- zirconium disulphide (ZrS₂) (Pca2₁): HSE06 computed band gap E_g 1.78 eV; vs experiment: ZrS2 (phase not stated): band gap 1.68 eV (single crystal, 298 K, indirect, E perpendicular to c, optical transmission)
- LiSbSe2 (Pmmm): HSEsol computed band gap E_g 0.00 eV